According to r2SCAN+rVV10, an Y substitutional on Sb in BiSbTe3 in P2/m, No. 10 (an ordered alloy) has a Bader charge on Y for defect charge state q = 0 of 1.82 e.
At the r2SCAN level, an Y substitutional on Al in Ga3AlP4 in P-43m, No. 215 (an ordered alloy) shows a Bader charge on Y for defect charge state q = 0 of 1.83 e.
At the r2SCAN+rVV10 level, an Y substitutional on Al in Al2SbAs in P-4m2, No. 115 (an ordered alloy) shows a Bader charge on Y for defect charge state q = 0 of 1.75 e.